First-principles data

[r2SCAN] amorphous In-Ga-Zn oxide (In:Ga:Zn = 2:3:1), Zn atom (bonded to 4 O; 3.38 Å from the defect) at an O vacancy holding two H (charge +2; as one H on metal and a hydroxyl; the missing O was bonded to 2 In and 1 Ga; nearest metals Ga at 1.8 Å, In at 2.1 Å, In at 2.5 Å, Ga at 2.9 Å and Zn at 3.1 Å) (remark: not checked against measurements; a learned potential made the glass; without the cell's charged background, about 0.2 eV higher per unit of positive charge; with the core hole its sign may differ): Zn 1s BE shift (initial state only) vs. mean Zn BE of the defect-free film = 0.02 eV, initial-state Zn 1s core-level shift (CLS) from the same atom's binding energy in the pristine structure = 0.41 eV
[r2SCAN] amorphous gallium zinc oxide with an atomic Ga:Zn ratio of 1:1, Zn atom (neighbours O at 1.86, 2.02, 2.16 and 2.18 Å; nearest metal Zn at 2.87 Å; 2.42 Å from the defect) at an O vacancy (charge +2; the missing O was bonded to 1 Ga and 2 Zn; nearest metals Zn at 1.9 Å, Ga at 2.4 Å, Zn at 2.4 Å, Ga at 2.7 Å and Zn at 2.8 Å) (remark: not checked against measurements; a learned potential made the glass; without the cell's charged background, about 0.2 eV higher per unit of positive charge; with the core hole its sign may differ): Zn 1s BE shift (initial state only) vs. mean Zn BE of the defect-free film = 0.74 eV, initial-state Zn 1s core-level shift (CLS) from the same atom's binding energy in the pristine structure = 0.80 eV
[r2SCAN] amorphous In-Zn oxide (In:Zn = 2:1), Zn atom (bonded to 4 O; 3.17 Å from the defect) at interstitial H (charge +1; as a hydroxyl; nearest metals In at 2.6 Å, In at 2.6 Å, In at 2.7 Å, Zn at 2.8 Å and Zn at 2.9 Å) (remark: not checked against measurements; a learned potential made the glass; without the cell's charged background, about 0.2 eV higher per unit of positive charge; with the core hole its sign may differ): Zn 1s BE shift (initial state only) vs. mean Zn BE of the defect-free film = 0.30 eV, initial-state Zn 1s core-level shift (CLS) from the same atom's binding energy in the pristine structure = -0.01 eV
[r2SCAN] amorphous indium zinc oxide with an atomic In:Zn ratio of 1:5, Zn atom (bonded to 4 O; 3.34 Å from the defect) at an O vacancy holding two H (charge 0; as two H on metals; the missing O was bonded to 2 In and 2 Zn; nearest metals Zn at 2.1 Å, Zn at 2.1 Å, In at 2.2 Å, In at 2.8 Å and Zn at 3.2 Å) (remark: not checked against measurements; a learned potential made the glass; with the core hole its sign may differ): Zn 1s BE shift (initial state only) vs. mean Zn BE of the defect-free film = -0.15 eV, initial-state Zn 1s core-level shift (CLS) from the same atom's binding energy in the pristine structure = -0.04 eV
[r2SCAN] low-density a-InGaZnO4 model with ρ = 5.24 g·cm⁻³, Zn atom (bonded to 4 O; 3.45 Å from the defect) at an O vacancy holding two H (charge 0; as two H on metals; the missing O was bonded to 1 In, 1 Ga and 1 Zn; nearest metals Ga at 1.7 Å, Zn at 2.0 Å, In at 2.6 Å, Zn at 3.0 Å and In at 3.6 Å) (remark: not checked against measurements; a learned potential made the glass; includes a lasting rearrangement of the glass; with the core hole its sign may differ): Zn 1s BE shift (initial state only) vs. mean Zn BE of the defect-free film = 0.35 eV, initial-state Zn 1s core-level shift (CLS) from the same atom's binding energy in the pristine structure = 0.41 eV
[r2SCAN] amorphous gallium zinc oxide with an atomic Ga:Zn ratio of 1:5, Zn atom (bonded to 3 O; 3.52 Å from the defect) at an O vacancy holding two H (charge +2; as one H on metal and a hydroxyl; the missing O was bonded to 4 Zn; nearest metals Zn at 1.9 Å, Zn at 1.9 Å, Zn at 2.3 Å, Zn at 2.9 Å and Zn at 3.1 Å) (remark: not checked against measurements; a learned potential made the glass; without the cell's charged background, about 0.2 eV higher per unit of positive charge; with the core hole its sign may differ): Zn 1s BE shift (initial state only) vs. mean Zn BE of the defect-free film = 0.75 eV, initial-state Zn 1s core-level shift (CLS) from the same atom's binding energy in the pristine structure = -0.05 eV
[r2SCAN] a-In–Ga–Zn–O with cation ratio In:Ga:Zn = 1:3:2, Zn atom (with a share of the trapped electrons; neighbours O at 1.94 and 1.98 Å; nearest metal Ga at 2.43 Å; 1.22 Å from the defect) at an O vacancy with one H 3.9 Å away (charge -1; as H on metal; the missing O was bonded to 2 Ga and 1 Zn; the metals nearest to the vacant site are Zn at 1.2 Å, Ga at 1.8 Å, Ga at 2.2 Å, Zn at 3.1 Å and Zn at 3.6 Å) (remark: not checked against measurements; a learned potential made the glass; metals trap two of the electrons, and in HSE06 such forms are almost never as stable as charge +1; includes a lasting rearrangement of the glass; without the cell's charged background, about 0.2 eV higher per unit of positive charge; with the core hole its sign may differ): Zn 1s BE shift (initial state only) vs. mean Zn BE of the defect-free film = 0.94 eV, initial-state Zn 1s core-level shift (CLS) from the same atom's binding energy in the pristine structure = 1.02 eV
[r2SCAN] amorphous gallium zinc oxide with an atomic Ga:Zn ratio of 2:1, Zn atom (neighbours O at 1.89, 1.91, 1.92 and 2.05 Å; nearest metal Ga at 2.78 Å), quenched structure 5, no defects (remark: not checked against measurements; a learned potential made the glass): Zn 1s BE shift (initial state only) vs. mean Zn BE of the defect-free film = -0.17 eV